First-principles data

Within PBEsol, Au3LaSr (space group Cmcm, No. 63) is found to have a Debye temperature Θ_D from the average sound velocity of 159.1 K.
Hf2VN2 (space group C2/m) was studied in r2SCAN, where its Debye temperature Θ_D from the average sound velocity equals 509.9 K.
Cs2SeSnTe3Zn (space group Cm, No. 8) was studied in HSE06, where its Debye temperature Θ_D from the average sound velocity equals 128.8 K.
Within PBEsol, PtAuAgZn (space group P4mm) is found to have a Debye temperature Θ_D from the average sound velocity of 235.2 K.
CrCsSe2 (space group R-3m, No. 166) was studied in PBEsol, where its Debye temperature Θ_D from the average sound velocity equals 253.4 K.
C2KO2Rb (space group Cmcm, No. 63) was studied in SevenNet-0 (machine-learned potential), where its Debye temperature Θ_D from the average sound velocity equals 252.5 K.
Within PET-OMat-S (machine-learned potential), In3B2PAs4 (space group Imm2) is found to have a Debye temperature Θ_D from the average sound velocity of 274.3 K.
ScZn3Zr (space group Cmcm, No. 63) was studied in PBEsol, where its Debye temperature Θ_D from the average sound velocity equals 356.0 K.
Zr6NbRh5 (space group Immm) was studied in PBEsol, where its Debye temperature Θ_D from the average sound velocity equals 282.8 K.
Within PBEsol+U, F6MnSr (space group R-3m, No. 166) is found to have a Debye temperature Θ_D from the average sound velocity of 359.4 K.
Within r2SCAN, FeLiO6Ti2 (space group R3, No. 146) (remark: not the ground state) is found to have a Debye temperature Θ_D from the average sound velocity of 669.7 K.
Within PET-MAD-S 1.6+D3(BJ) (machine-learned potential), AgCuGa2Se4 (space group I-4, No. 82) is found to have a Debye temperature Θ_D from the average sound velocity of 226.7 K.
Within PET-OMat-S (machine-learned potential), Cu2GeNiO5 (space group C2/m, No. 12) is found to have a Debye temperature Θ_D from the average sound velocity of 407.9 K.
K2MgS4Sn (space group I-42m, No. 121) was studied in GAM, where its Debye temperature Θ_D from the average sound velocity equals 245.6 K.
RuZnCd5 (space group Immm) was studied in PET-OMat-S (machine-learned potential), where its Debye temperature Θ_D from the average sound velocity equals 238.7 K.
ordered Ta1.5Nb0.5Ru (space group Amm2, No. 38) was studied in r2SCAN, where its Debye temperature Θ_D from the average sound velocity equals 304.9 K.